First-principles data

otherwise hydrogen-saturated 2×1 silicon (001) surface, band of the antisymmetric C-H stretch of CH3 bonded to Ge (2 modes per cell) at the reacting site after the step SiH3CH3(g) → SiH3* + CH3* (at neighbouring atoms of two dimers in one row (bare Ge and bare Ge)), 2.4 nm² cell; rev-vdW-DF2 (remark: the product may have lower forms); average length of the bonds undergoing the stretching vibration 1.100 angstrom
gas-phase dissociation GaMe(NCO) → GaMe + NCO; PBE0-D3(BJ)//ωB97X-D3(BJ) (remark: not checked against measurements); bond cleavage energy at 0 K 2.96 eV
H-terminated Ge(110), reaction H* + H* → H2(g) (recombinative desorption) at two bonded surface atoms (Ge-H and Sn-H), 1.36 nm² cell; HSE06-D3(BJ)//r2SCAN+rVV10 (remark: not checked against measurements; the surface rearranged as it relaxed); energy of reaction to the separated products 1.01 eV; energy of reaction to the adsorbed products (desorption not included) 0.93 eV; energy of desorption of the gaseous product 0.08 eV
the reaction CH3NC(CH2)NCH2* → CH3NCCH2* + CH2N* on Si-terminated NiSi2(111); rev-vdW-DF2 (remark: not checked against measurements); reaction energy for separately adsorbed reactants and products 0.39 eV
otherwise clean AlN(11-20), reaction H* + H* → H2(g) (recombinative desorption) at two bonded surface atoms (Al-H and N-H), 1.07 nm² cell; transition-state theory on HSE06-D3(BJ)//r2SCAN+rVV10 (remark: r2SCAN+rVV10 missed its lab check on barriers); log10 of the rate constant in s⁻¹ at 1100 °C 7.6; log10 of the rate constant in s⁻¹ at 1350 °C 8.4; log10 of the rate constant in s⁻¹ at 1600 °C 9.0
In-Zn-O in the amorphous phase (In:Zn at. ratio 2:1), O atom (bonded to 3 In and 1 Zn at 2.01 to 2.50 Å), defect-free, quenched sample 1; r²SCAN (remark: such values missed their lab check; a learned potential made the glass); ¹⁷O quadrupolar coupling constant C_Q 2.71 MHz; asymmetry parameter η of the electric field gradient tensor 0.36
the aqueous conversion of [In(C4H13N3)(H2O)3]³⁺ (distorted octahedral, singlet, ligand bound by 3 amine N) to [In(C4H14N3)(OH)(H2O)3]³⁺ (octahedral, singlet, ligand bound by 2 amine N, protonated at amine N), balanced by liquid water; ligand, in any protonation state: diethylenetriamine; r2SCAN-D4/SMD//B3LYP-D4 with no outer waters (remark: not checked against measurements); standard ΔG at 25 °C -2.6 kJ mol⁻¹
zinc-blende gallium monoarsenide in F-43m, H_i–V_Ga complex, charge 0, spin 1, about Cs symmetry, nucleus: As with 4 Ga at 2.45 to 2.47 Å, 4.06 Å from the atom with the most spin, mean of 2 alike; HSE (remark: the ground state is unsure; the isotropic part lacks core polarization; in a test radical the isotropic part was over 25% off the all-electron value); ⁷⁵As isotropic hfcc 8.00 MHz; ⁷⁵As anisotropic HFCC (A∥ − A_iso)/2 9.45 MHz
gaseous Ir(OMe), name: methoxoiridium; B2GP-PLYP-D3(BJ)//ωB97X-D3(BJ) (remark: not checked against measurements; a ground state's spin is unsure; spin-contaminated; not a one-electron transition, so may not be a spectrum's first strong band); vertical detachment energy of the anion 1.40 eV
P at the (10-13)[1-210] symmetric tilt grain boundary in hcp Ru, substituting for Ru, 2.25 solute atoms per nm²; LAK + Landauer transport (remark: the same calculation in r2SCAN missed its lab check on pure metals' clean boundaries; may not be converged); ΔRA relative to the clean boundary 0.143 fΩ m²; areal resistance 0.461 fΩ m²; R̄ 44.9 %; conductance per area from the Landauer formula 0.9725 ×10¹⁵ S/m²
cleavage of the NbOF2–F bond in gas-phase NbOF3; PBE0-D3(BJ)//ωB97X-D3(BJ) (remark: not checked against measurements); bond cleavage energy at 0 K 6.11 eV
aqueous wet-etch step in which two HF together break the Si-Ge bond of the SiGe model Si(GeH3)(OH)2-GeH3, 3 further explicit waters, etchant at 1 mol/L, its parts already together, associative path; r2SCAN-D4/SMD//B3LYP-D4 (remark: this method missed its lab check); relative Gibbs energy of the pre-reactive complex (25 °C, separated reactants as zero) 18.6 kJ mol⁻¹; Gibbs energy of activation Δ‡G for TS1 measured from the isolated reactants (formation of the Si-F bond, 25 °C) 57.5 kJ mol⁻¹; Gibbs free energy of the first intermediate (adduct) relative to the separated reactants at 25 °C 45.5 kJ mol⁻¹; relative free energy of TS2 at 25 °C (Si-Ge cleavage, separated reactants taken as zero) 58.6 kJ mol⁻¹; Gibbs free energy of the second intermediate (bond cleaved, new group on the central atom) relative to the separated reactants at 25 °C 35.1 kJ mol⁻¹; Gibbs free energy of TS3 (2 H transfers) relative to the separated reactants at 25 °C 35.0 kJ mol⁻¹
amorphous MoO3 with 4.1 OH per nm² (a model of molybdenum's native oxide), reaction O-H* + MoO2(acac)2 → O-MoO(OH)(acac)2* (MoO2(acac)2 = bis(acetylacetonato)dioxomolybdenum), 1.46 nm² cell; optB88-vdW//r2SCAN+rVV10 (remark: not checked against measurements; one patch of a glass that a learned potential made); reaction energy to the adsorbed products, relative to the separated reactants -0.95 eV
H loss from adsorbed Mo(NH)(OH) to give MoO(NH)* and H* on β-Mo2N(001) with Mo/N termination; rev-vdW-DF2; dTS(O-H), breaking bond 1.34 angstrom; ν‡ (magnitude of the imaginary frequency, fixed slab) 1329 cm⁻¹; transition-state net Bader charge of the adsorbate -0.50 e; zero-point vibrational energy correction to the forward reaction barrier -0.13 eV
loss of H⁺ from [Ni(C6H5O7)(H2O)3]⁻ to give [Ni(C6H5O7)(OH)(H2O)2]²⁻ in aqueous solution, ligand, in any protonation state: citrate; ωB97M-V/C-PCM//B3LYP-D4 with no outer waters and a literature proton hydration energy (remark: the same calculation in ωB97M-V/SMD missed its lab check); −log Ka at 25 °C 15.4
the aqueous cleavage of the Si-O bond of Si(CH3)3-OSi(CH3)3 by OH⁻, 3 further explicit waters, etchant at 1 mol/L, associative path; ωB97M-V/SMD//B3LYP-D4 (remark: this method missed its lab check); Gibbs free energy barrier at 25 °C (largest rise from the reactants or any preceding minimum) 82.6 kJ mol⁻¹; log10 k (Eyring, per bond, k in s⁻¹, 25 °C, 1 M etchant) -1.7; dilute-limit log k at 25 °C (k = second-order Eyring rate constant per bond in M⁻¹ s⁻¹) -1.7
a free-standing (-111) film of 6 cation layers cut from monoclinic (P21/c) Hf0.5Zr0.5O2, Hf and Zr in alternate planes, bare, doped with 1 Ti for Hf per 44 Å² cell, dopants in the outermost cation layer; LDA on r2SCAN+rVV10 geometries (remark: not checked against measurements); E_sol vs. TiO2 (rutile, consumed) and HfO2 (monoclinic, released) 0.112 eV per Ti; doping-induced shift of the dopant-side vacuum level relative to the far-side vacuum level 0.17 eV
amorphous SiO2 surface with OH at an areal density of 4.1 nm⁻², Cl atom (bonded to Zr; one of 4 alike) of intact adsorbed ZrCl4, coverage 0.69 per nm²; PBEsol ΔSCF on r2SCAN+rVV10 geometries (remark: not checked against measurements; one small patch, and a learned potential made the glass; the surface is metastable, as it has a lower form); EB(Cl 2p3/2) − EB(Cl 2p3/2, Cl bonded to Zr in ZrCl4 gas) -1.92 eV
wurtzite AlN alloyed with Li and Ti at 2.08% and 4.17% of the cation sites, respectively, stress-free, one quasi-random Al45Ti2LiN48 cell; LDA (remark: not checked against measurements); lattice constant a 3.102 angstrom; lattice parameter c 4.937 angstrom
Al-substituted anatase TiO2 with 2 Al on the Ti sublattice and 1 vacancy on the O sublattice per 12 f.u., lowest arrangement found, stress-free, space group C2/m, the ideal anatase cell's axes a ≤ b; PBEsol on r2SCAN+rVV10 geometries (remark: not checked against measurements); average Born effective charge of O along the a axis -2.91 e; ⟨Z*bb⟩ of O -2.74 e; average Born effective charge of O along the c axis -2.68 e
gaseous SbI2, name: antimony diiodide; B2GP-PLYP-D3(BJ)//ωB97X-D3(BJ) (remark: not checked against measurements; a ground state's spin is unsure); EA_ad 2.08 eV
gas-phase reaction SiPh(OMe)3 → Si(OMe)3 + Ph; a collision-limit estimate on ωB97M-V//PBE0-D3(BJ) (remark: not checked against measurements); upper-bound log10 k(p→∞) at 200 °C, with k in s⁻¹ -30.7; upper-bound log10 k(p→∞) at 300 °C, with k in s⁻¹ -21.9; upper-bound log10 k(p→∞) at 400 °C, with k in s⁻¹ -15.7
hafnium silicate model compound Si(OH)3-OHf(OH)3 undergoing Si–O cleavage by HF in aqueous medium, 3 further explicit waters, etchant at 1 mol/L, associative path; r2SCAN-D4/SMD//B3LYP-D4 (remark: this method missed its lab check; includes the metal's uptake of water; the metal may hold too few waters; forms with a further bridge, which can be much lower, were left out); relative Gibbs energy of the pre-reactive complex (25 °C, separated reactants as zero) -62.3 kJ mol⁻¹; Gibbs energy of activation Δ‡G for TS1 measured from the isolated reactants (formation of the Si-F bond, 25 °C) -20.0 kJ mol⁻¹; Gibbs free energy of the first intermediate (adduct) relative to the separated reactants at 25 °C -28.4 kJ mol⁻¹; Gibbs energy ΔG at 25 °C of transition state 2 (2 hydrogen transfers) referenced to infinitely separated reactants -8.6 kJ mol⁻¹; Gibbs free energy of the second intermediate (adduct) relative to the separated reactants at 25 °C -39.5 kJ mol⁻¹; Gibbs energy ΔG of the Si–O bond-breaking transition state TS3 at 25 °C referenced to infinitely separated reactants -13.2 kJ mol⁻¹
the gas-phase reaction Pb(NEtMe)2 → Pb(NEtMe) + NEtMe; CCSD(T)//PBE0-D3(BJ) (remark: not checked against measurements); DH_298 (bond dissociation enthalpy) 196.1 kJ mol⁻¹
adsorbed NH2NH on Mo(110) with preadsorbed Br at 5.3 atoms/nm², 1.12 nm² cell; rev-vdW-DF2 (remark: the layer rearranges into a higher form than its reference, and a lower one may exist); d(N_ads–Mo_surf), shortest 2.14 angstrom; d(N–H) in the adsorbate 1.03 angstrom; d(N–N) in the adsorbate 1.46 angstrom
amorphous InGaZnO4 with a low mass density of 5.24 g cm⁻³, O atom (bonded to 1 In and 3 Zn at 1.97 to 2.18 Å), defect-free, quenched sample 8; r2SCAN with semicore states (remark: such values missed their lab check; a learned potential made the glass); ¹⁷O quadrupolar coupling constant C_Q 1.35 MHz
hcp-Ru(0001)/fcc-Ir(111) heterointerface, listed from the bottom up, strained by up to 0.3%, each crystal's close-packed rows turned from the last one's by 22°; r²SCAN (remark: this method missed its lab check; an idealized interface); Ru/Ir work of adhesion, Ru lower and Ir upper 4.74 J/m²
Nb substituting for Mo in free-standing monolayer 2H-MoTe2; dielectric-dependent range-separated hybrid r2SCAN (remark: depends on the cell's size; a charge is only barely stable; such values missed their lab check); E(+1/0) - E_VBM 0.07 eV; E_CBM - E(+1/0) 1.84 eV; ε(+1/0) − E_vac -5.33 eV
bixbyite diindium trioxide in Ia-3, N_O–Al_In complex, in its lowest form at each charge; HSE (remark: its two charges lie on unlike sites or axes; not checked against measurements); E(+1/0) - E_VBM 1.98 eV; dε(+1/0)/dP, referenced to the VBM -4 meV/GPa; pressure coefficient of EC − ε(+1/0) 42 meV/GPa
silicon dangling bond with three oxygen back bonds near the interface between SiO2 and the polar surfaces of 4H-SiC, 4.6 Å into the amorphous SiO2 from interface 1, the Si face, (0001), of 4H-SiC against SiO2, total charge 0, reaction: Si-H + NH3 → Si-NH2 + H2; r2SCAN+rVV10 (remark: one path at one site in one model; an end point may not be fully relaxed; not checked against measurements); ETS − [E(neutral passivated site) + E(NH3, gas)] 1.61 eV; final-state energy minus the summed energies of the separate neutral passivated site and gas-phase NH3 molecule -0.75 eV
O interstitial in amorphous In-Zn-O (In:Zn = 1:3), at a site where it rests at charge 0 as a peroxide ion, with O bonded to Zn at 2.06 Å, Zn at 2.06 Å, In at 2.40 Å, and O bonded to Zn at 1.96 Å, Zn at 2.16 Å, Zn at 2.24 Å; DD-PBE0 (remark: a learned potential made the glass; not checked against measurements, and a related check on crystals missed; a single hole may be bound too weakly; one site in one model; includes a lasting rearrangement of the glass; a lower form of another sort isn't counted); effective correlation energy U_eff -2.02 eV
gaseous PH(tBu), name: (tert-butyl)hydridophosphorus; CCSD(T)//ωB97X-D3(BJ) (remark: not checked against measurements); first vertical ionization energy 8.54 eV; first adiabatic ionization energy (cation relaxes to a rearranged structure) 6.76 eV; EA_vert 1.03 eV; EA_ad 1.12 eV; vertical detachment energy of the anion 1.13 eV